Compound	System	Method	Remark	Standard deviation over sites beside voids of the formation energy, charge 0, as two hydroxyls [eV]
one added water molecule (whole or as two hydroxyls) in amorphous InGaZnO4 of low density (5.53 g/cm³)	Fermi level at the conduction band minimum, against water vapour	DD-PBE0	a learned potential made the glass; not checked against measurements, and a related check on crystals missed; without dispersion	0.37